Calculated properties

Within PBE0-D3(BJ), gaseous Al(SiMe3)3 is found to have a magnitude of the dipole moment of 0.13 D, an ε$_{HOMO}$ of -6.03 eV, a calculated H-L gap of 4.02 eV, an E$_{ZPE}$ of 876.9 kJ mol⁻¹, a standard molar entropy S°_m(298 K) of 721 J/(mol K) and a harmonic frequency of the mode with the highest IR intensity of 855 cm-1.

Within transition-state theory on rev-vdW-DF2//r2SCAN+rVV10, the reaction Ru(PhEt)(Et-chd) → Ru(PhEt)* + Et-chd (Ru(PhEt)(Et-chd) = (1-ethyl-1,4-cyclohexadiene)(ethylbenzene)ruthenium) at a full inhibitor layer of bis(dimethylamino)dimethylsilane (bound by SiMe2(NMe2)2 + H* → SiC4H12N* + C2H7N; 2.1 per nm²), less one molecule per cell, on amorphous SiO$_{2}$ surface with an OH density of 4.1 nm⁻² (A = 1.45 nm², P = 10 Pa) (remark: not checked against measurements; from a constrained structure, not a true saddle; one patch of a glass that a learned potential made; other bonds change too; the constraint may raise the top; the products lie above the transition state; the reference layer relaxed to a lower form; the slab has a lower form; with estimated vibrations) is found to have a log10(net TOF / s⁻¹) at 150 °C, without competing reactions of -31.1, a log10(net TOF / s⁻¹) at 250 °C, without competing reactions of -25.6 and a log10(net TOF / s⁻¹) at 350 °C, without competing reactions of -21.8.

Within optB88-vdW//r2SCAN+rVV10, the reaction N-H* + Hf(NMe2)4 → N-Hf(NMe2)3* + HNMe2 (Hf(NMe2)4 = tetrakis(dimethylamido)hafnium) on a-Si$_{2}$N$_{2}$O surface with 1.7 NH$_{2}$ nm⁻², 3.4 OH nm⁻² and 3.4 NH nm⁻² (slab cell with a surface area of 1.18 nm²) (remark: r2SCAN+rVV10 missed its lab check on barriers; crowded by its periodic images; its edge-sharing tetrahedra may be unusually reactive; one patch of a glass that a learned potential made; the adsorbed molecule has a nearly broken bond; the saddle may be that of another motion; the slab has a lower form) is found to have an activation barrier from the adsorbed state of 0.24 eV.

Within binary-encounter-Bethe (BEB) theory on Hartree-Fock orbitals with an ωB97M-V threshold, gaseous MoO2Br (name: bromodioxomolybdenum) (remark: not checked against measurements; Hartree-Fock's electronic state may differ from DFT's) is found to have a σ$_{ion}$ (total, electron impact, 70 eV) of 9.78 Å², a σ$_{ion}$ (total, electron impact, 100 eV) of 9.73 Å², a σ$_{ion}$ (total, electron impact, 200 eV) of 8.02 Å², a σ$_{ion}$ (total, electron impact, 500 eV) of 4.87 Å² and a σ$_{ion}$ (total, electron impact, 1000 eV) of 3.00 Å².